| Formula | System | Theory | Remark | Average high-frequency dielectric constant ε_∞ |
|---|---|---|---|---|
| charge-compensated Mg-doped tetragonal HfO2 (P42/nmc) with Mg on 3.12% of cation sites and vacancies on 1.56% of O sites | clamped to the polar phase's (111) plane at -3% biaxial strain, in its own lowest orientation, one quasi-random Hf31MgO63 cell | r2SCAN+rVV10 | not checked against measurements; the tetragonal cell is distorted, and is tetragonal only on average | 4.54 |
| yttrium and niobium co-doped tetragonal-phase Hf0.5Zr0.5O2 (P42/nmc), at 12.5% and 12.5% of cation sites, respectively | stress-free, one quasi-random Hf12Zr12Y4Nb4O64 cell | LDA | not checked against measurements | 5.43 |
| tetragonal (P42/nmc) HfO2 with Si on 6.25% of the cation sites | stress-free, one quasi-random Hf30Si2O64 cell | r²SCAN | not checked against measurements; the tetragonal cell is distorted, and is tetragonal only on average; the cell is held, and may deform if free | 4.62 |
| Gd,Ta-codoped polar orthorhombic ZrO2 (Pca2₁) with 6.25% Gd and 6.25% Ta on the cation sites | stress-free, one quasi-random Zr28Gd2Ta2O64 cell | LDA | not checked against measurements | 5.50 |
| Si-substituted Pca2₁ Hf0.5Zr0.5O2, 3.12% of cation sites | stress-free, one quasi-random Zr16Hf15SiO64 cell | r²SCAN | not checked against measurements | 4.85 |
| dual cation-doped m-Hf0.5Zr0.5O2 (P21/c) with Y on 6.25% and Sc on 6.25% of cation sites and charge-compensating vacancies on 3.12% of O sites | stress-free, one quasi-random Hf14Zr14Y2Sc2O62 cell | HSE | not checked against measurements | 4.26 |
| La-doped monoclinic HfO2 (P21/c) with La on 18.8% of cation sites and charge-compensating vacancies on 4.69% of O sites | stress-free, one quasi-random Hf26La6O61 cell | HSE | not checked against measurements | 4.16 |
| P42/nmc-phase HfO2 with 3.12% Y and 3.12% Sc cation substitution, compensated by vacancies on 1.56% of the O sites | stress-free, one quasi-random Hf30YScO63 cell | r2SCAN+rVV10 | not checked against measurements; the tetragonal cell is distorted, and is tetragonal only on average | 4.69 |
| scandium and tantalum co-doped tetragonal-phase ZrO2 (P42/nmc), at 12.5% and 12.5% of cation sites, respectively | stress-free, one quasi-random Zr24Sc4Ta4O64 cell | GGA-PBEsol | not checked against measurements | 5.57 |
| tetragonal (P42/nmc) ZrO2 with Y on 12.5% of the cation sites and compensating vacancies on 3.12% of the O sites, with the dopants filling adjacent cation planes in turn, normal to the polar phase's b axis | stress-free, Zr28Y4O62 cell | GGA-PBEsol | the tetragonal cell is distorted, and is tetragonal only on average | 5.37 |
| La,Gd-codoped polar orthorhombic (Pca2_1) ZrO2 with La on 6.25% and Gd on 6.25% of the cation sites and compensating vacancies on 3.12% of the O sites | stress-free, one quasi-random Zr28La2Gd2O62 cell | HSE | not checked against measurements; the polar phase is strongly distorted | 4.56 |
| tetragonal (P42/nmc) Hf0.5Zr0.5O2 with uncompensated vacancies on 3.12% of the O sites | clamped to the polar phase's (111) plane at +2% biaxial strain, in its own lowest orientation, one quasi-random Hf16Zr16O62 cell | r2SCAN+rVV10 | not checked against measurements; the tetragonal cell is distorted, and is tetragonal only on average | 5.28 |
| charge-compensated Gd-doped tetragonal Hf0.5Zr0.5O2 (P42/nmc) with Gd on 6.25% of cation sites and vacancies on 1.56% of O sites | clamped to the polar phase's (111) plane at -1% biaxial strain, in its own lowest orientation, one quasi-random Hf15Zr15Gd2O63 cell | r2SCAN+rVV10 | not checked against measurements; the tetragonal cell is distorted, and is tetragonal only on average | 4.87 |
| gallium and niobium co-doped tetragonal-phase ZrO2 (P42/nmc), at 12.5% and 12.5% of cation sites, respectively | stress-free, one quasi-random Zr24Ga4Nb4O64 cell | HSE | not checked against measurements; the tetragonal cell is distorted, and is tetragonal only on average; the cell is held, and may deform if free | 4.69 |
| polar orthorhombic (Pca21) HfO2 with Gd on 12.5% of the cation sites, Ge on 6.25% of the cation sites and compensating vacancies on 3.12% of the O sites | stress-free, one quasi-random Hf26Gd4Ge2O62 cell | HSE | not checked against measurements | 4.27 |
| charge-compensated Ba-doped tetragonal Hf0.5Zr0.5O2 (P42/nmc) with Ba on 6.25% of cation sites and vacancies on 3.12% of O sites | stress-free, one quasi-random Hf15Zr15Ba2O62 cell | HSE | not checked against measurements; the tetragonal cell is distorted, and is tetragonal only on average | 4.49 |